Relaxed structures from a DFT study of the reaction H2(g) + CH3* → H* + CH4(g) (exchange with a surface group; the molecule's H atom bonds to the surface group's C atom, and the rest of the molecule stays on the surface) at a surface Ga atom on otherwise clean GaP(110); a neighbouring P bears H

They can include metastable forms, forms that only their symmetry keeps from distorting, and reference structures, such as a clean host or a free molecule. Many lattices were held, and may come from another functional. Learned potentials proposed many of the starting structures, and made any amorphous part.

A slab (1 C, 30 Ga, 18 H and 30 P atoms), relaxed in r2SCAN+rVV10 with the first 24 atoms held:
79
Lattice="11.5332 0 0 0 10.8736 0 0 0 27.5" pbc="T T F"
H 1.922 3.625 6
H 5.767 3.625 6
H 9.611 3.625 6
H 1.922 9.062 6
H 5.767 9.062 6
H 9.611 9.062 6
H 0 0.534 6.114
H 3.844 0.534 6.114
H 7.689 0.534 6.114
H 0 5.97 6.114
H 3.844 5.97 6.114
H 7.689 5.97 6.114
P 0 1.359 7.282
P 3.844 1.359 7.282
P 7.689 1.359 7.282
Ga 1.922 2.718 7.282
Ga 5.767 2.718 7.282
Ga 9.611 2.718 7.282
P 0 6.796 7.282
P 3.844 6.796 7.282
P 7.689 6.796 7.282
Ga 1.922 8.155 7.282
Ga 5.767 8.155 7.282
Ga 9.611 8.155 7.282
P 1.923 4.021 9.211
P 5.768 4.006 9.23
P 9.61 4.01 9.223
Ga 3.853 5.372 9.177
Ga 7.687 5.37 9.175
Ga 11.529 5.371 9.173
P 1.922 9.445 9.222
P 5.768 9.448 9.218
P 9.608 9.453 9.213
Ga 0 10.808 9.177
Ga 3.846 10.805 9.166
Ga 7.688 10.815 9.178
P 3.848 1.3 11.09
P 7.688 1.284 11.121
P 11.53 1.283 11.124
Ga 1.913 2.65 11.1
Ga 9.606 2.653 11.134
P 3.849 6.7 11.135
P 7.694 6.705 11.126
P 11.526 6.711 11.12
Ga 1.923 8.068 11.117
Ga 5.772 8.071 11.11
Ga 9.609 8.086 11.106
Ga 5.78 2.664 11.159
P 1.921 4.046 13.023
P 1.919 9.465 13.033
P 5.787 9.469 13.028
P 9.602 9.484 13.018
Ga 3.856 10.788 12.992
Ga 7.686 0 13.124
P 5.781 3.963 13.113
P 9.602 4.005 13.075
Ga 3.898 5.364 13.126
Ga 7.666 5.37 13.112
Ga 11.511 5.386 13.104
Ga 11.531 10.829 13.105
Ga 1.924 7.706 14.535
Ga 5.773 7.719 14.543
Ga 9.61 7.74 14.529
Ga 1.784 2.334 14.55
Ga 9.576 2.265 14.634
P 3.882 1.37 14.864
Ga 5.945 2.677 15.12
P 7.698 6.602 15.148
P 11.526 6.594 15.146
P 7.687 1.097 15.181
P 11.515 1.109 15.193
P 3.846 6.598 15.158
H 3.686 0.467 15.938
H 9.836 4.086 16.606
H 9.32 3.595 16.844
C 5.767 3.664 16.811
H 4.881 4.302 16.805
H 6.644 4.294 16.976
H 5.688 2.944 17.63

A slab (1 C, 30 Ga, 18 H and 30 P atoms), relaxed in r2SCAN+rVV10 with the first 24 atoms held:
79
Lattice="11.5332 0 0 0 10.8736 0 0 0 27.5" pbc="T T F"
H 1.922 3.625 6
H 5.767 3.625 6
H 9.611 3.625 6
H 1.922 9.062 6
H 5.767 9.062 6
H 9.611 9.062 6
H 0 0.534 6.114
H 3.844 0.534 6.114
H 7.689 0.534 6.114
H 0 5.97 6.114
H 3.844 5.97 6.114
H 7.689 5.97 6.114
P 0 1.359 7.282
P 3.844 1.359 7.282
P 7.689 1.359 7.282
Ga 1.922 2.718 7.282
Ga 5.767 2.718 7.282
Ga 9.611 2.718 7.282
P 0 6.796 7.282
P 3.844 6.796 7.282
P 7.689 6.796 7.282
Ga 1.922 8.155 7.282
Ga 5.767 8.155 7.282
Ga 9.611 8.155 7.282
P 1.921 4.019 9.213
P 5.77 4.018 9.217
P 9.612 4.002 9.226
Ga 3.846 5.373 9.177
Ga 7.699 5.372 9.175
Ga 11.524 5.373 9.176
P 1.922 9.443 9.223
P 5.767 9.447 9.219
P 9.61 9.453 9.214
Ga 0 10.81 9.178
Ga 3.844 10.802 9.165
Ga 7.688 10.812 9.179
P 3.845 1.301 11.091
P 7.696 1.28 11.124
P 11.526 1.279 11.124
Ga 1.903 2.648 11.104
Ga 5.786 2.651 11.113
P 3.846 6.701 11.135
P 7.701 6.712 11.125
P 11.524 6.708 11.127
Ga 1.916 8.069 11.122
Ga 5.774 8.069 11.11
Ga 9.615 8.095 11.114
Ga 9.611 2.661 11.152
P 1.901 4.039 13.03
P 5.79 4.032 13.041
P 1.901 9.467 13.038
P 5.796 9.467 13.029
P 9.618 9.482 13.038
Ga 3.849 10.756 12.974
P 9.608 3.944 13.099
Ga 3.848 5.376 13.129
Ga 7.747 5.373 13.105
Ga 11.47 5.37 13.109
Ga 7.711 10.868 13.131
Ga 11.524 10.871 13.134
Ga 1.909 7.703 14.538
Ga 5.78 7.707 14.531
Ga 1.704 2.349 14.581
Ga 5.994 2.364 14.627
Ga 9.616 7.73 14.55
P 3.845 1.384 14.851
Ga 9.609 2.59 15.075
P 7.752 1.087 15.202
P 11.478 1.105 15.212
P 3.846 6.597 15.159
P 7.698 6.588 15.15
P 11.528 6.578 15.158
H 3.83 0.493 15.95
H 9.597 3.561 16.295
H 5.337 4.086 16.354
H 7.021 3.817 16.94
C 5.967 3.844 17.219
H 5.662 2.895 17.662
H 5.812 4.654 17.934

A slab (1 C, 30 Ga, 18 H and 30 P atoms), relaxed in r2SCAN+rVV10 with the first 24 atoms held:
79
Lattice="11.5332 0 0 0 10.8736 0 0 0 27.5" pbc="T T F"
H 1.922 3.625 6
H 5.767 3.625 6
H 9.611 3.625 6
H 1.922 9.062 6
H 5.767 9.062 6
H 9.611 9.062 6
H 0 0.534 6.114
H 3.844 0.534 6.114
H 7.689 0.534 6.114
H 0 5.97 6.114
H 3.844 5.97 6.114
H 7.689 5.97 6.114
P 0 1.359 7.282
P 3.844 1.359 7.282
P 7.689 1.359 7.282
Ga 1.922 2.718 7.282
Ga 5.767 2.718 7.282
Ga 9.611 2.718 7.282
P 0 6.796 7.282
P 3.844 6.796 7.282
P 7.689 6.796 7.282
Ga 1.922 8.155 7.282
Ga 5.767 8.155 7.282
Ga 9.611 8.155 7.282
P 1.923 4.02 9.21
P 5.767 4.003 9.231
P 9.609 4.01 9.221
Ga 3.853 5.37 9.176
Ga 7.685 5.369 9.175
Ga 11.528 5.37 9.172
P 1.923 9.448 9.217
P 5.769 9.446 9.22
P 9.607 9.451 9.213
Ga 3.848 10.803 9.165
Ga 7.687 10.814 9.179
Ga 11.531 10.807 9.175
P 3.85 1.295 11.091
P 7.688 1.281 11.123
P 11.53 1.281 11.12
Ga 1.916 2.646 11.096
Ga 9.604 2.65 11.128
P 3.848 6.7 11.132
P 7.692 6.701 11.127
P 11.523 6.711 11.115
Ga 1.921 8.064 11.103
Ga 5.773 8.069 11.112
Ga 9.604 8.083 11.106
Ga 5.78 2.661 11.161
P 1.92 4.048 13.014
P 1.919 9.457 13.023
P 5.789 9.463 13.034
P 9.598 9.476 13.021
Ga 3.856 10.777 12.991
Ga 7.685 -0.001 13.129
P 5.777 3.963 13.113
P 9.602 4.007 13.069
Ga 3.895 5.365 13.122
Ga 7.663 5.366 13.113
Ga 11.511 5.387 13.098
Ga 11.529 10.815 13.089
Ga 1.778 2.331 14.53
Ga 1.918 7.701 14.529
Ga 9.611 7.73 14.532
Ga 9.579 2.246 14.597
Ga 5.773 7.711 14.55
P 3.876 1.368 14.856
Ga 5.936 2.682 15.124
P 11.528 6.585 15.146
P 7.689 1.107 15.183
P 11.513 1.103 15.179
P 3.841 6.595 15.156
P 7.7 6.593 15.151
H 3.673 0.475 15.937
C 5.745 3.655 16.822
H 4.824 4.241 16.842
H 6.59 4.331 16.968
H 5.731 2.928 17.639
H 10.065 3.933 21.59
H 9.511 4.068 22.067

A slab (1 C, 30 Ga, 18 H and 30 P atoms), relaxed in r2SCAN+rVV10 with the first 24 atoms held:
79
Lattice="11.5332 0 0 0 10.8736 0 0 0 27.5" pbc="T T F"
H 1.922 3.625 6
H 5.767 3.625 6
H 9.611 3.625 6
H 1.922 9.062 6
H 5.767 9.062 6
H 9.611 9.062 6
H 0 0.534 6.114
H 3.844 0.534 6.114
H 7.689 0.534 6.114
H 0 5.97 6.114
H 3.844 5.97 6.114
H 7.689 5.97 6.114
P 0 1.359 7.282
P 3.844 1.359 7.282
P 7.689 1.359 7.282
Ga 1.922 2.718 7.282
Ga 5.767 2.718 7.282
Ga 9.611 2.718 7.282
P 0 6.796 7.282
P 3.844 6.796 7.282
P 7.689 6.796 7.282
Ga 1.922 8.155 7.282
Ga 5.767 8.155 7.282
Ga 9.611 8.155 7.282
P 1.923 4.021 9.209
P 5.768 4.004 9.231
P 9.609 4.009 9.222
Ga 3.854 5.371 9.177
Ga 7.686 5.37 9.175
Ga 11.527 5.37 9.172
P 1.923 9.448 9.218
P 5.769 9.447 9.219
P 9.608 9.452 9.212
Ga 3.848 10.805 9.166
Ga 7.688 10.815 9.179
Ga 11.531 10.808 9.176
P 3.85 1.298 11.091
P 7.688 1.282 11.123
P 11.53 1.283 11.121
Ga 1.915 2.648 11.096
Ga 9.604 2.652 11.132
P 3.848 6.7 11.133
P 7.692 6.702 11.127
P 11.523 6.712 11.116
Ga 1.922 8.065 11.105
Ga 5.771 8.07 11.111
Ga 9.605 8.085 11.106
Ga 5.781 2.663 11.161
P 1.918 4.05 13.014
P 1.917 9.46 13.025
P 5.787 9.465 13.032
P 9.597 9.481 13.018
Ga 3.855 10.781 12.992
Ga 7.684 0.001 13.129
P 5.778 3.963 13.114
P 9.601 4.006 13.072
Ga 3.895 5.365 13.123
Ga 7.663 5.368 13.113
Ga 11.508 5.388 13.099
Ga 11.528 10.82 13.093
Ga 1.775 2.334 14.532
Ga 1.921 7.704 14.531
Ga 5.77 7.715 14.548
Ga 9.611 7.738 14.529
Ga 9.575 2.261 14.623
P 3.873 1.37 14.858
Ga 5.935 2.678 15.125
P 7.7 6.602 15.149
P 11.526 6.591 15.145
P 7.685 1.103 15.182
P 11.513 1.105 15.182
P 3.842 6.594 15.158
H 3.669 0.475 15.937
H 9.592 4.174 16.635
C 5.755 3.67 16.813
H 4.829 4.248 16.838
H 6.595 4.358 16.933
H 9.489 3.508 16.966
H 5.76 2.957 17.642

A slab (1 C, 30 Ga, 18 H and 30 P atoms), relaxed in r2SCAN+rVV10 with the first 24 atoms held:
79
Lattice="11.5332 0 0 0 10.8736 0 0 0 27.5" pbc="T T F"
H 1.922 3.625 6
H 5.767 3.625 6
H 9.611 3.625 6
H 1.922 9.062 6
H 5.767 9.062 6
H 9.611 9.062 6
H 0 0.534 6.114
H 3.844 0.534 6.114
H 7.689 0.534 6.114
H 0 5.97 6.114
H 3.844 5.97 6.114
H 7.689 5.97 6.114
P 0 1.359 7.282
P 3.844 1.359 7.282
P 7.689 1.359 7.282
Ga 1.922 2.718 7.282
Ga 5.767 2.718 7.282
Ga 9.611 2.718 7.282
P 0 6.796 7.282
P 3.844 6.796 7.282
P 7.689 6.796 7.282
Ga 1.922 8.155 7.282
Ga 5.767 8.155 7.282
Ga 9.611 8.155 7.282
P 1.923 4.021 9.209
P 5.768 4.004 9.231
P 9.609 4.011 9.221
Ga 3.854 5.371 9.177
Ga 7.685 5.37 9.175
Ga 11.527 5.371 9.172
P 1.922 9.448 9.217
P 5.769 9.446 9.22
P 9.607 9.452 9.213
Ga 3.848 10.804 9.166
Ga 7.687 10.815 9.179
Ga 11.531 10.808 9.175
P 3.85 1.296 11.091
P 7.687 1.281 11.124
P 11.529 1.283 11.12
Ga 1.916 2.647 11.096
Ga 9.604 2.652 11.129
P 3.848 6.701 11.133
P 7.692 6.702 11.127
P 11.523 6.712 11.116
Ga 1.921 8.065 11.104
Ga 5.773 8.072 11.115
Ga 9.604 8.085 11.108
Ga 5.78 2.663 11.162
P 1.919 4.05 13.013
P 1.917 9.459 13.023
P 5.787 9.464 13.037
P 9.596 9.477 13.023
Ga 3.854 10.779 12.992
Ga 7.684 0.001 13.131
P 5.776 3.965 13.114
P 9.601 4.009 13.069
Ga 3.895 5.368 13.124
Ga 7.662 5.369 13.114
Ga 11.51 5.388 13.1
Ga 11.527 10.817 13.09
Ga 1.775 2.333 14.529
Ga 1.918 7.704 14.531
Ga 9.61 7.731 14.535
Ga 9.576 2.25 14.599
Ga 5.774 7.714 14.555
P 3.872 1.369 14.857
Ga 5.931 2.685 15.126
P 11.527 6.587 15.148
P 7.686 1.111 15.185
P 11.51 1.106 15.179
P 3.841 6.597 15.158
P 7.7 6.592 15.154
H 3.668 0.476 15.938
C 5.731 3.661 16.821
H 4.816 4.256 16.828
H 6.581 4.329 16.977
H 5.699 2.935 17.638
H 8.584 5.53 18.859
H 7.926 5.768 19.111

A slab (30 Ga, 14 H and 30 P atoms), relaxed in r2SCAN+rVV10 with the first 24 atoms held:
74
Lattice="11.5332 0 0 0 10.8736 0 0 0 27.5" pbc="T T F"
H 1.922 3.625 6
H 5.767 3.625 6
H 9.611 3.625 6
H 1.922 9.062 6
H 5.767 9.062 6
H 9.611 9.062 6
H 0 0.534 6.114
H 3.844 0.534 6.114
H 7.689 0.534 6.114
H 0 5.97 6.114
H 3.844 5.97 6.114
H 7.689 5.97 6.114
P 0 1.359 7.282
P 3.844 1.359 7.282
P 7.689 1.359 7.282
Ga 1.922 2.718 7.282
Ga 5.767 2.718 7.282
Ga 9.611 2.718 7.282
P 0 6.796 7.282
P 3.844 6.796 7.282
P 7.689 6.796 7.282
Ga 1.922 8.155 7.282
Ga 5.767 8.155 7.282
Ga 9.611 8.155 7.282
P 1.919 4.02 9.214
P 5.77 4.019 9.215
P 9.611 4.002 9.226
Ga 3.844 5.373 9.176
Ga 7.7 5.374 9.176
Ga 11.521 5.373 9.177
P 1.921 9.443 9.222
P 5.768 9.444 9.221
P 9.61 9.45 9.218
Ga 3.844 10.8 9.165
Ga 7.689 10.81 9.179
Ga 11.532 10.809 9.179
P 3.845 1.297 11.091
P 7.696 1.276 11.124
P 11.526 1.275 11.125
Ga 1.903 2.645 11.102
Ga 5.786 2.646 11.106
P 3.844 6.699 11.135
P 7.7 6.71 11.127
P 11.521 6.709 11.129
Ga 1.914 8.067 11.119
Ga 5.773 8.067 11.117
Ga 9.61 8.096 11.126
Ga 9.611 2.657 11.152
P 1.899 4.031 13.03
P 5.791 4.033 13.031
P 1.897 9.461 13.039
P 5.793 9.463 13.036
Ga 3.845 10.748 12.97
P 9.612 3.939 13.099
Ga 3.845 5.371 13.129
Ga 7.753 5.368 13.107
Ga 11.471 5.368 13.109
P 9.612 9.48 13.055
Ga 7.703 10.868 13.136
Ga 11.522 10.868 13.137
Ga 1.912 7.697 14.541
Ga 5.778 7.697 14.535
Ga 1.697 2.342 14.583
Ga 5.99 2.342 14.582
Ga 9.615 7.723 14.568
P 3.844 1.383 14.847
Ga 9.611 2.594 15.081
P 7.746 1.097 15.214
P 11.476 1.097 15.215
P 3.847 6.583 15.161
P 7.694 6.574 15.156
P 11.532 6.572 15.16
H 3.846 0.491 15.944
H 9.611 3.567 16.297
